## tetragonal AgGaS2, Te substituting for Ag (Te_Ag), with 25% tellurium
RS-DDH results
calculated HOMO-LUMO gap: 0.790 eV
M_tot per cell: 1 μ_B
maximum atom-resolved spin moment: 0.381 μ_B

## AgCuCdSiTe4 (I-4, tetragonal), vanadium substituting for Si, 1 out of 5
PBEsol results
calculated HOMO-LUMO gap: 0.103 eV

## W2MoS5Te (P3m1, trigonal), neutral Mo vacancy defect (Vac_Mo), simulation box of 36 atoms
HSE06+D3(BJ) results
calculated HOMO-LUMO gap: 0.000 eV
maximum atom-resolved spin moment: 0.230 μ_B

## stannite Cu2ZnGeS4 (I-42m), Sn substituting for S, 12.5% Sn
PBEsol results
calculated HOMO-LUMO gap: 0.000 eV